DFT results

DD-PBE0 on HSE06 geometries run on diamond cubic elemental silicon, substitutional Al atom adjacent to a substitutional Ga atom, charge -1, spin 1/2, about C3v symmetry, nucleus: Si with 4 Si at 2.35 to 2.36 Å, 7.85 Å from the atom with the most spin, mean of 3 alike (remark: the isotropic part lacks core polarization) finished: ²⁹Si isotropic hf coupling (Axx + Ayy + Azz)/3 = -5.24 MHz, ²⁹Si dipolar hyperfine coupling T (A∥ = a_iso + 2T) = -1.36 MHz
r2SCAN on HSE06 geometries run on 4H-carborundum, Si-on-C antisite defect adjacent to a C-site vacancy, 4H polytype, charge -1, spin 1/2, on the quasi-cubic site of C and the quasi-cubic site of C, about C1 symmetry, nucleus: Si with 4 Si at 2.17 to 2.22 Å, part of the defect, 3.35 Å from the atom with the most spin (remark: the isotropic part lacks core polarization) finished: ²⁹Si isotropic hf coupling (Axx + Ayy + Azz)/3 = 2.08 MHz, ²⁹Si dipolar hyperfine coupling T (A∥ = a_iso + 2T) = 0.46 MHz
DD-PBE0 on HSE06 geometries run on beta-Si3N4 (P63/m), interstitial C, charge +1, spin 1/2, about C1 symmetry, nucleus: Si with 4 N at 1.71 to 1.91 Å, 2.76 Å from the atom with the most spin (remark: the isotropic part lacks core polarization) finished: ²⁹Si isotropic hf coupling (Axx + Ayy + Azz)/3 = -55.9 MHz, ²⁹Si dipolar hyperfine coupling T (A∥ = a_iso + 2T) = -3.90 MHz